Calculated properties

Calculations on H diffusion along the coincidence-site-lattice interface between Rh(111) and Ti(0001) (coincidence lattice with 16:13 surface cells, θ = 13.9°, ε(Ti) = 1.6%, 1.6%) with r²SCAN (remark: this method missed its lab check; an idealized interface; the defect probably lies lower away from the interface; a lower state lies just beyond the searched zone) yield an E(H_i) − E(most stable H state there) of 0.00 eV.